Compound	Symmetry	Theory	ΔHf [eV atom⁻¹]
SrNb2O6	P-31m	SevenNet-l3i5+D3(BJ) (machine-learned potential)	-2.77
BaPd2Sb2	I4/mmm	DFT-r2SCAN	-0.86